## [Zn(HO2)2(H2O)3] species in an aqueous medium, trigonal bipyramidal, singlet, ligand bound by 2 O, protonated at O ×2; ligand, in any protonation state: peroxide
B3LYP-D4/C-PCM with no outer waters results
r(Zn–O_lig): 1.972 angstrom
shortest Zn–OH2 bond length: 2.123 angstrom
longest Zn–water bond distance: 2.200 angstrom

## N_O in amorphous In-Ga-Zn-O (In:Ga:Zn = 5:1:3), O site, original bond lengths 1.88 Å (Ga) and 2.16, 2.18, 2.23 Å (In)
DD-PBE0 results
remark: a learned potential made the glass; not checked against measurements, and a related check on crystals missed; a single hole may be bound too weakly; one site in one model
(+/0) charge transition level below the CBM: 0.72 eV
(0/-) charge transition level below the CBM: 0.80 eV
(+/0) charge transition level above the VBM: 2.06 eV
(0/-) charge transition level above the VBM: 1.98 eV

## aqueous cleavage of the In-O bond of In(OH)2(H2O)-OSn(OH)3 (a cluster model of an oxide of In, Ga, Zn or Sn, such as IGZO or ITO) by HCl, 3 additional explicit water molecules, 1 M preassociated etchant, incoming ligand binds to the metal first
ωB97M-V/C-PCM//B3LYP-D4 results
remark: this method missed its lab check; includes the metal's uptake of water; the metal may hold too few waters; forms with a further bridge, which can be much lower, were left out
Gibbs free energy of association of the separated reactants into the reactant complex at 25 °C: -150.6 kJ mol⁻¹
activation free energy from the separated reactants to the first transition state (In–Cl bond formation) at 25 °C: -111.5 kJ mol⁻¹
intermediate free energy referenced to the free reactants (bond not yet broken, entering group other than water bonded to the metal, 25 °C): -175.9 kJ mol⁻¹
ΔG‡(TS2) with respect to the separated reactants for In–O bond scission at 25 °C: -118.9 kJ mol⁻¹
G(product complex) − G(separated reactants) at 25 °C: -113.2 kJ mol⁻¹

## aqueous conversion of [Cu(CH4N2S)(H2O)3]⁺ (distorted tetrahedral, singlet, ligand bound by 1 S) to [Cu(CH4N2S)(H2O)]⁺ (linear, singlet, ligand bound by 1 S), balanced by liquid water; ligand, in any protonation state: thiourea
r2SCAN-D4/SMD//B3LYP-D4 with no outer waters results
remark: not checked against measurements
standard Gibbs energy difference (products − reactants) at 25 °C: 1.6 kJ mol⁻¹

## Si(001)-supported HfO2/SiO2 containing Al dopants, Si atom (bonded to 3 Si at 2.35 to 2.39 Å; 0.0 Å from the defect's centre; 0.3 Å into the Si from the Si/SiO2 interface at the channel's upper face) at a Si dangling bond (backed by three Si) (charge -1; 0.3 Å into the Si from the Si/SiO2 interface at the channel's upper face) in a stack
HSE06 ΔSCF results
remark: atoms' shifts narrowly missed their lab check; one small model of the interface; the frozen core made Si's shifts 12% too large in test molecules
ΔEB(Si 2p) relative to the same atom in the defect-free system: -1.46 eV

## the gas-phase dissociative electron attachment e⁻ + NH2F → NHF + H⁻
r2SCAN-D4//ωB97X-D3(BJ) results
remark: not checked against measurements
thermodynamic energy threshold E_thr at 0 K: 2.92 eV

## bond cleavage in Ta(NH3)F* yielding Ta(NH3)* + F* on ε-TaN(10-11) terminated by N atoms
RPBE//rev-vdW-DF2 results
remark: this method puts whole depositions too far uphill
energy change of the surface reaction, each species adsorbed on its own: 0.26 eV

## gaseous MnO2Cl⁺, doublet, cation of: chlorodioxomanganese
ωB97X-D3(BJ) results
harmonic frequency ω_1 (of 6 modes, lowest first): 61 cm⁻¹
harmonic frequency ω_2 (of 6 modes, lowest first): 193 cm⁻¹
harmonic frequency ω_3 (of 6 modes, lowest first): 307 cm⁻¹
harmonic frequency ω_4 (of 6 modes, lowest first): 498 cm⁻¹
harmonic frequency ω_5 (of 6 modes, lowest first): 630 cm⁻¹
harmonic frequency ω_6 (of 6 modes, lowest first): 678 cm⁻¹

## the aqueous oxidation of the Si-Si bond of SiH(OH)-Si on an edge of a ten-atom cage cut from silicon and capped with H, as on a (100) face (a cluster model of silicon) by HO2⁻, 3 further explicit waters, etchant at 1 mol/L, multistep oxidation
r2SCAN-D4/SMD//B3LYP-D4 results
remark: this method missed its lab check
largest free energy barrier at 25 °C measured from the reactants or any preceding minimum: 39.4 kJ mol⁻¹
log10(k_Eyring/s⁻¹) per bond at 25 °C with 1 mol/L etchant: 5.9

## CHCC adsorbed on Si-terminated PtSi(011) (axes b < a < c)
r2SCAN+rVV10//rev-vdW-DF2 results
remark: the same calculation in rev-vdW-DF2 missed its lab check
formation energy relative to CH4(g) and H2(g): 5.88 eV

## erbium-doped wurtzite GaN (33.3% of cation sites), σ = 0, Ga32Er16N48 SQS (one configuration), lowest path found for P reversal of 48 f.u., no constraint on the path
DFT-PBEsol results
remark: not checked against measurements
energy barrier for polarization reversal: 60.8 meV per formula unit

## Ga2O3 in the amorphous phase, O atom (bonded to 3 Ga; 2.43 Å from the defect) at an O vacancy holding two H (charge +2; as one H on metal and a hydroxyl; the missing O was bonded to 3 Ga; nearest metals Ga at 1.8 Å, Ga at 1.9 Å, Ga at 2.4 Å, Ga at 3.1 Å and Ga at 3.5 Å)
DFT-r2SCAN results
remark: not checked against measurements; a learned potential made the glass; without the cell's charged background, about 0.2 eV higher per unit of positive charge; with the core hole its sign may differ
O 1s binding energy shift in the initial-state approximation, relative to the O mean in the pristine film: 0.48 eV
O 1s BE shift (initial state only, same atom, defective minus pristine): 0.37 eV

## gas-phase reaction Cu(acac)2 → Cu(acac) + acac, acac: acetylacetonato
a collision-limit estimate on ωB97M-V//PBE0-D3(BJ) results
remark: not checked against measurements
common logarithm of an upper bound on the high-pressure-limit rate constant in s⁻¹ at 200 °C: -11.7
common logarithm of an upper bound on the high-pressure-limit rate constant in s⁻¹ at 300 °C: -6.1
common logarithm of an upper bound on the high-pressure-limit rate constant in s⁻¹ at 400 °C: -2.1

## Si(100)-(2×1), with one H on each dimer atom, etch step (*Si)SiF3 + HCl(g) → *SiH + SiClF3(g) (HCl breaking the last Si-Si back bond; once the site has reacted with 2 HF), 1.18 nm² cell
RPBE//r2SCAN+rVV10 results
remark: not checked against measurements; other bonds change too
ΔE from separated reactants to adsorbed products, prior to desorption: -0.22 eV

## gas-phase silylation Pt(CH3)3Cp + Si2H6 → Pt(SiH3)(CH3)2Cp + SiH3CH3
transition-state theory with Eckart tunneling on r2SCAN-D4//ωB97X-D3(BJ) results
remark: not checked against measurements; part of the path wasn't followed, so the barrier may be higher
log₁₀[k∞(100 °C)/(cm³ molec⁻¹ s⁻¹)]: -33.7
log₁₀[k∞(200 °C)/(cm³ molec⁻¹ s⁻¹)]: -30.0
log₁₀[k∞(300 °C)/(cm³ molec⁻¹ s⁻¹)]: -27.5
log₁₀[k∞(400 °C)/(cm³ molec⁻¹ s⁻¹)]: -25.7

## Ir(111), with a quarter layer of O in fcc hollows (2×2), surface Ir atom (bonded to O and 9 Ir, and to O of the adsorbate; 1.1 Å below the adsorbate-free surface's top heavy atom; one of 2 alike) beside adsorbed atomic O, coverage 0.98 per nm²
r2SCAN+rVV10 results
internuclear distance of the iridium-oxygen bond: 2.05 angstrom
minimum Ir–Ir bond length: 2.65 angstrom
maximum Ir–Ir bond length: 2.87 angstrom
bond length between surface Ir and adsorbate O: 2.04 angstrom

## layered hexagonal AlN doped with 16.7 cat% B, held flat, pinned to the wurtzite polymorph's (0001) surface mesh, biaxial in-plane strain of +1%, cation disorder from a single Al40B8N48 SQS
r2SCAN+rVV10 results
effective coordination number around Al: 3.6
mean bond length around Al: 1.845 angstrom
effective coordination number around B: 2.9
mean bond length around B: 1.507 angstrom
effective coordination number around N: 2.9
mean bond length around N: 1.725 angstrom

## diamond-cubic Ge (space group Fd-3m), Ga on Ge's site next to a vacancy of Ge, net spin 1 μB at charge -2 and 0 μB at charge -3
DD-r2SCAN results
remark: depends on the cell's size; such values missed their lab check
reorganization energy in charge state -2, from the optimized geometry of charge state -3: 0.04 eV
mean number of phonons emitted (Huang–Rhys factor) on relaxing in charge state -2 from the charge -3 geometry: 4.4
effective phonon frequency ħΩ for charge state -2 in the -2/-3 configuration coordinate diagram: 10 meV
reorganization energy in charge state -3, from the optimized geometry of charge state -2: 0.06 eV
mean number of phonons emitted (Huang–Rhys factor) on relaxing in charge state -3 from the charge -2 geometry: 5.3
effective phonon frequency ħΩ for charge state -3 in the -2/-3 configuration coordinate diagram: 12 meV

## gas-phase dissociative electron attachment e⁻ + La(OMe)2 → La(OMe)⁻ + OCH3
ωB97M-V//ωB97X-D3(BJ) results
remark: not checked against measurements
thermodynamic energy threshold E_thr at 0 K: 4.21 eV

## HfN (space group Fm-3m), Mn migration by the vacancy mechanism, on Hf's site, paired with a vacancy of Hf, rich limits set by the pure elements or spontaneous vacancies, ignoring other compounds
DFT-r2SCAN results
remark: this method missed its lab check; diffusion in real samples may be far faster
diffusion activation energy at the equilibrium vacancy concentration under Hf-rich conditions: 4.58 eV
diffusion activation energy at the equilibrium vacancy concentration under N-rich conditions: 3.70 eV

## transition state in the aqueous oxidation of the Ge-H bond of GeH(GeH3)2-H (a cluster model of germanium) by H2O2, 1 further explicit water, etchant at 1 mol/L, one-step oxidation; at this point: Ge-O forms, H-O forms, Ge-H breaks and O-O breaks
ωB97M-V/SMD//B3LYP-D4 results
remark: probably too high, as this functional overestimates saddles with a long O-O bond
Ge-H Wiberg bond order (bond to the leaving group): 0.58
IAO net charge q(Ge) of the central atom: 0.19 e
IAO partial charge of the leaving hydrogen atom: 0.06 e
WBI(Ge–O, forming): 0.13

## amorphous HfO2 between Pt(111) electrodes, Pt atom (bonded to 12 Pt at 2.74 to 2.83 Å; 4.6 Å into the electrode from the electrode's outer plane) in a stack
r2SCAN ΔSCF results
remark: atoms' shifts narrowly missed their lab check; one small model of the interface; the stack has a lower, rebuilt form
Pt 4f binding energy shift relative to the average peak position in the electrode interior: 0.01 eV

## amorphous oxide of In and Ga in the atomic ratio 2:1, In atom (with a share of the trapped electrons; neighbours O at 2.05, 2.09, 2.15 and 2.23 Å; nearest metal In at 2.91 Å; 2.16 Å from the defect) at an O vacancy holding one H (charge -1; as H on metal; the missing O was bonded to 3 In and 1 Ga; nearest metals In at 1.7 Å, Ga at 2.2 Å, In at 2.2 Å, Ga at 2.5 Å and Ga at 3.5 Å)
LAK ΔSCF on r2SCAN geometries results
remark: not checked against measurements; a learned potential made the glass; metals trap two of the electrons, and in HSE06 such forms are almost never as stable as charge +1; without the cell's charged background, about 0.2 eV higher per unit of positive charge
In 3d chemical shift in binding energy, referenced to the average of all In sites in the defect-free film: -0.51 eV

## amorphous HfO2 with 6.7 OH per nm², reaction O-H* + Hf(NMe2)4 → O-Hf(NMe2)3* + HNMe2 (Hf(NMe2)4 = tetrakis(dimethylamido)hafnium) at a full inhibitor layer of trimethoxy(propyl)silane (bound by Si(nPr)(OMe)3 + H* → SiC5H13O2* + CH4O; 2.5 per nm²), 1.19 nm² cell
rev-vdW-DF2//r2SCAN+rVV10 results
remark: not checked against measurements; an unconfirmed saddle; one patch of a glass that a learned potential made
ETS relative to the separated reactants: 2.19 eV
reaction barrier from the adsorbed state: 2.77 eV
inhibitor-induced shift in transition-state energy (inhibited minus uninhibited surface, each at its best site): 3.86 eV